Simulation summary

With r²SCAN+rVV10, we obtain for C16H14CuIN2S3 (P-1) an elastic shear modulus of 4.4 GPa, a modulus of elasticity in tension of 11.7 GPa, a Poisson coefficient of 0.34, a D_calc of 2.00 g/cc, a bulk modulus B of 9.7 GPa and an elastic anisotropy index Aᵁ of 3.5. With r²SCAN, we obtain for WCrMn2Fe2Al2 (P-4m2) a per-atom electron population of the occupied W(5d) states of 5.2, an occupied W 5d band center relative to the Fermi level of -2.84 eV, a per-atom electron population of the occupied Cr(3d) states of 5.0, an occupied Cr 3d band center relative to the Fermi level of -2.75 eV, a per-atom electron population of the occupied Mn(3d) states of 5.7 and an occupied Mn 3d band center relative to the Fermi level of -2.92 eV. With r²SCAN, we obtain for KFeTiSe3 (P21/m) a potassium electric field gradient (Vzz) of -1.19 ×10²¹ V/m², a ηQ(K) of 0.59, a magnitude of the K quadrupole coupling constant of 1.74 MHz, a highest ν_NQR(K) of 0.918 MHz, an iron electric field gradient (Vzz) of -2.20 ×10²¹ V/m² and a ηQ(Fe) of 0.66. With r²SCAN, we obtain for rubidium tetrafluoroborate (Cmcm) a formation energy of -3.23 eV/atom. In experiments on RbBF4 (Pnma), the formation enthalpy is -1880 kJ/mol.